According to r²SCAN+D3(BJ), chlorine [C2/m] (remark: doubtful) has a mean distance to the nearest neighbour of 1.992 Å, a lattice constant a of 6.592 Å, a lattice constant b of 3.790 Å and a shortest distance from Cl to another atom of 1.987 Å.
At the r²SCAN level, Al2Ag6Ni3Ir [P3m1] (keeping the IrNi3Cu6Al2 lattice) shows a mean distance to the nearest neighbour of 2.408 Å and a mean distance from the Ag site to its first shell of neighbours of 2.634 Å.
According to r²SCAN, AlMo4W2Ti [R3m] (under uniaxial strain of +2% in the [0001] direction, other dimensions fixed) has a mean distance to the nearest neighbour of 2.717 Å, a shortest distance from Mo to its first shell of neighbours of 2.691 Å and a longest distance from Mo to its first shell of neighbours of 3.211 Å.
At the r²SCAN level, SnInBa2P [P2_1/m] (keeping the Ba2GaSnP lattice) shows a mean distance to the nearest neighbour of 2.781 Å and a mean distance from the In site to its first shell of neighbours of 2.463 Å.
At the GGA-PBEsol level, KCrF6 [R-3] (spins 120° spiral) shows a mean distance to the nearest neighbour of 1.905 Å.
According to HSE, MgCdSe2 [I-42d] (on the lattice of MgHgSe2) has a mean distance to the nearest neighbour of 2.605 Å and a mean distance from the Cd site to its 4 nearest neighbours of 2.666 Å.
According to HSE, Pd3ZnO6 [Cmmm] (-1.5% uniaxial strain along [010], other dimensions held) has a mean distance to the nearest neighbour of 1.978 Å, a shortest distance from O to its first shell of neighbours of 1.935 Å and a longest distance from O to its first shell of neighbours of 2.148 Å.
At the r²SCAN level, Sn4Ge5Si5 [R3m] ((0001) in-plane biaxial strain of +2%, no out-of-plane cell relaxation) shows a mean distance to the nearest neighbour of 2.522 Å, a shortest distance from Ge to its first shell of neighbours of 2.415 Å and a longest distance from Ge to its first shell of neighbours of 2.667 Å.